Calculated properties

tetragonal YScIn$_{2}$N$_{4}$ (space group P4mm) by r2SCAN => hole mass (harmonic mean over directions) 0.741 m_e